Calculated properties

- the reaction MoHF5* → MoF5* + H* on Mo(110): optB88-vdW//rev-vdW-DF2 (remark: the same calculation in rev-vdW-DF2 missed its lab check; the saddle is mainly another motion than the bond's breaking) activation barrier from the adsorbed reactant 0.44 eV
- Ag_6 on clean rutile TiO₂(110), most stable of the structures adsorbed flat: r²SCAN+rVV10 (remark: the program warned about an electronic state; depends on the slab's thickness) shortest Ag-Ag distance within the cluster 2.65 Å, shortest distance to a surface O atom 2.29 Å, net Bader charge on the cluster 1.42 e, net Hirshfeld spin moment on the cluster 0.0 μB, adhesion energy against the free cluster frozen in this shape (positive if bound) 4.32 eV
- SiH₂Cl₂* → SiH₂Cl* + Cl* step on Si-terminated Mo₃Si(110) at a N(CH₃)₂ precoverage of 3.7 nm⁻², supercell area of 1.35 nm²: rev-vdW-DF2 (remark: this method missed its lab check on clean surfaces' barriers; the layer rearranges into a higher form than its reference, and a lower one may exist; the search may have missed a lower arrangement of the layer) activation barrier from the adsorbed reactant 0.35 eV, reverse activation barrier from the separately adsorbed products 0.35 eV, energy of the transition state relative to the gas-phase reactant -0.85 eV, energy of the transition state less that on the clean surface, both relative to the gas 0.40 eV
- α-alumina (R3̄c), Hf at the Al position complexed with Hf at the Al position, charge 0, spin 1, about Ci symmetry, nucleus: Hf with 6 O at 2.05 to 2.17 Å, part of the defect and with the most spin, mean of 2 alike: DD-PBE0 on HSE06 geometries (remark: hardly checked against measurements for such a metal; the ground state is unsure; the orbital term is left out, and may be large; the isotropic part lacks core polarization) isotropic ¹⁷⁷Hf hyperfine coupling a 14.0 MHz, axial ¹⁷⁷Hf hyperfine coupling b (A∥ = a + 2b) 7.85 MHz
- amorphous phase of Ta₂O₅, reaction Ta-O + H2S → Ta-SH + H-O of one molecule with one Ta-O bond, at the top of the reaction barrier for one typical 2.02 Å bond, first shell of attacked Ta: 6 O, of departing O: 2 Ta, starting angle at O 167°: r²SCAN+rVV10 (remark: a learned potential made the glass; the attacked bond doesn't fully break) Bader charge of the attacked Ta 2.89 e, Bader charge of the leaving O -1.20 e, Bader charge of the molecule's S -0.36 e, Bader charge of the transferred H 0.50 e
- gas-phase abstraction Rh(EtCp)(CO)2 + F → Rh(cyclo[C(CHCH3)CHCHCHCH])(CO)2 + HF: ωB97M-V//ωB97X-D3(BJ) (remark: this method missed its lab check on transition metals' reaction enthalpies) reaction enthalpy at 298 K -191.1 kJ/mol, Gibbs energy of reaction at 100 °C and 1 bar -200.4 kJ/mol, Gibbs energy of reaction at 200 °C and 1 bar -202.9 kJ/mol, Gibbs energy of reaction at 300 °C and 1 bar -205.5 kJ/mol, Gibbs energy of reaction at 400 °C and 1 bar -208.0 kJ/mol
- rhodium aluminide (Pm3̄m), K diffusion by exchange with a vacancy, Al-site substitutional–vacancy pair, vacancy also on the Al site: PBEsol on r²SCAN geometries (remark: not checked against measurements) solute-vacancy binding energy (positive if they attract) -0.08 eV
- Pd segregant at the N-terminated Ru(0001)/TiN(111) coincidence interface, 1 solute per 1.01 nm², 16:13 surface unit cell match, twist angle 13.9°, TiN strain 0.3% and 0.3%: DFT-PBEsol (remark: the same calculation in r2SCAN missed its lab check; an idealized interface, with no sites tried inside the TiN) Rice-Wang change in the work of separation per solute atom (negative if embrittling) (solute on the Ru fracture surface) -0.57 eV
- wurtzite Al₀.₆₇Sc₀.₃₃N with 8.33% Ti on the cation sublattice and 8.33% C on the anion sublattice, zero pressure, one Al₂₈Sc₁₆Ti₄C₄N₄₄ SQS: r²SCAN+rVV10 mean internal parameter u 0.4031
- clean (001)-oriented monoclinic HfO₂ surface, C atom (bonded to 3 H and C; 1.9 Å above the adsorbate-free surface's top heavy atom) of intact adsorbed AlEt3, surface concentration Γ = 0.95 nm⁻²: r²SCAN ΔSCF on r²SCAN+rVV10 geometries (remark: its lab check passed, but had no case like this; the surface is metastable, as it has a lower form; at best metastable, as a reacted form is lower) core-level C 1s binding energy (from the vacuum level of the adsorbate-free surface, calibrated to one measured line) 290.32 eV
- diamond (carbon), Se at a substitutional site, charge -1, spin 1/2, about Cs symmetry, nucleus: C with 3 C at 1.51 to 1.52 Å and 1 Se at 1.87 Å, 1.87 Å from the atom with the most spin, the lower in isotropic coupling's size of 2 such: DFT-HSE06 (remark: this charge is never the stable one; probably depends on the cell's size) isotropic ¹³C hyperfine coupling a 131 MHz, axial ¹³C hyperfine coupling b (A∥ = a + 2b) 7.18 MHz, net spin on the atom (in its Voronoi cell) 0.079 electrons, net s spin on the atom (in its PAW sphere) 0.017 electrons, net p spin on the atom (in its PAW sphere) 0.039 electrons
- non-crystalline In-Zn oxide of metal composition In:Zn = 1:3, Zn atom (bonded to 4 O; 1.80 Å from the defect) at an O vacancy (charge +2; the missing O was bonded to 4 Zn; nearest metals Zn at 1.8 Å, Zn at 1.9 Å, Zn at 2.0 Å, Zn at 2.1 Å and Zn at 3.0 Å): DFT-r2SCAN (remark: such values missed their lab check; a learned potential made the glass; the sign means little, as η is near 1) quadrupole coupling C_Q of ⁶⁷Zn 7.2 MHz, field-gradient asymmetry η 0.90
- a Ga dangling bond (backed by two As and one O) near the interface of Al2O3 on cation-terminated In0.5Ga0.5As(001), 0.5 Å into the In0.5Ga0.5As from interface 2, the lower cation-terminated (001) face of In0.5Ga0.5As against Al2O3, total charge 0, reaction: among the atoms of Ga-H + HCl, a step that breaks Ga-H, Al-O, Al-O and O-H and forms Ga-Cl, In-Cl and H-H: DFT-r2SCAN (remark: one path at one site in one model; a more direct path may be much lower; a route with other bond changes is lower; the top is that of another move than the named bonds'; the start was held apart, and is no minimum; more than one step, with one saddle converged; the path dips below its start; the start differs between HSE06 and r2SCAN; only H's modes are counted, with one too many at the saddle; not checked against measurements) zero-point correction to the forward barrier (with hydrogen) 0.130 eV, zero-point correction to the forward barrier (with deuterium) 0.092 eV, zero-point correction to the reverse barrier (with hydrogen) 0.121 eV, zero-point correction to the reverse barrier (with deuterium) 0.086 eV, zero-point correction to the reaction energy (with hydrogen) 0.010 eV, zero-point correction to the reaction energy (with deuterium) 0.007 eV
- polar orthorhombic HfO₂ (space group Pca2_1) with 3.12% of the cations replaced by Sc and 3.12% by P, zero pressure, one Hf₃₀ScPO₆₄ SQS: r²SCAN+rVV10 volume per cation site 33.18 Å³, mean polar displacement of the anions from their fluorite sites 0.258 Å
- W (Im-3m), randomly placed Cu atoms on W sites, 3.0 per 100 lattice sites: DFT-PBEsol root-mean-square displacement of the atoms from their lattice sites 0.02 Å, largest principal strain against the perfect crystal at equal volume (in any cell, uncertain by up to 2 points) 0.1 %
- aqueous cleavage of the Sn-O bond of Sn(CH3)2(OH)-OSn(OH)2CH3 (a cluster model of a tin-oxo resist) by acid hydrolysis with H3O⁺, reactants plus 3 explicit H2O, etchant conc. 1 M, hydrolysis route: ωB97M-V/SMD//B3LYP-D4 (remark: this method missed its lab check; includes the metal's uptake of water; the metal may hold too few waters; forms with a further bridge, which can be much lower, were left out) electronic energy of the reactant complex relative to the separated reactants -106.9 kJ/mol, electronic energy of the product complex relative to the separated reactants -100.6 kJ/mol